MgHf3Pd4 [P4/mmm], neutral Hf-on-Pd antisite, 32-atom cell, from the pure elements by PBEsol -> formation energy E_f 2.09 eV
Rh7Co [Fm-3m, #225], Co(Rh)× (next to 2 Co and 10 Rh), Rh-rich limit, 32-atom supercell by r²SCAN (remark: not the ground state) -> formation energy E_f 0.18 eV
Ca2MgZn4Ge3 [P-4m2], neutral Mg-on-Ca antisite, 30-atom cell, from the pure elements by PET-MAD-S 1.6 (machine-learned potential) -> formation energy E_f 2.04 eV
SrPdNiZn [R3m, #160], Pd(Ni)×, 32-site supercell, all Δμ = 0 relative to the elemental phases by optPBE-vdW (remark: doubtful: it includes the strain energy of another functional's geometry) -> formation energy E_f -0.71 eV
La8RuIrPt2 [P2/m, #10], Ru(Pt)×, 24-site supercell, all Δμ = 0 relative to the elemental phases by PET-OMat-S (machine-learned potential) -> formation energy E_f 1.58 eV
YIrZn4 [F-43m, #216], Ir(Zn)×, 24-site supercell, all Δμ = 0 relative to the elemental phases by MACE-MPA-0 (machine-learned potential) -> formation energy E_f 0.39 eV
Mg3Pd [P6_3cm, #185], Pd(Mg)× (site 4 of 4), Pd-rich limit, 24-atom supercell by PBEsol -> formation energy E_f -1.04 eV
Zn2SSe [Pmc21], neutral Zn vacancy (site 1 of 4), 32-atom cell, from the pure elements by r²SCAN -> formation energy E_f 3.77 eV